missing O atom with 2 H atoms added, near the boundary of amorphous Al2O3 on amorphous SiO2, at a depth of 2.1 Å in amorphous Al2O3 from interface 1 by HISS (remark: one site in one model; the passivant doesn't stay bonded at the defect; an unsure charge correction; the same calculation in HSE06 missed its lab check) => E(+4/+2) − E_V, with E_V of amorphous Al2O3 2.78 eV